Sr2Ag3GaSn4 intermetallic [P-4m2] by r²SCAN → cell parameter a 4.564 Å, cell parameter along the c axis 12.17 Å, ρ 6.835 g/cc, mean nearest-neighbor separation 2.917 Å, average distance from Ga to its 4 nearest neighbors 2.807 Å